Formula	Symmetry	Case	Theory	Formation energy with Fermi level at valence band top (charge +1) [eV]	Formation energy with Fermi level at valence band top (charge 0) [eV]
discandium trisulfide (Sc2S3)	P-1, triclinic	Hf_Sc center, site 2i at 0.33 0.84 0.48, in the growth that favours it most	r2SCAN with HSE06 band edges	-1.85	0.35